Calculations on Ti_W in free-standing monolayer 2H-WSe2 under 2% biaxial tensile strain with rev-vdW-DF2 yield a stable charge state at midgap Fermi level of -1 e.